First-principles data

crystal; space group; case; method; calculated band gap E_g [eV]
ordered NaTa0.5Nb0.5O3; R3; -; r²SCAN; 3.10
Th-Tl compound ThTl3; -; (111)-oriented slab, ca. 11 Å thick, outermost thorium exchanged for lanthanum; DFT-LDA; 0.00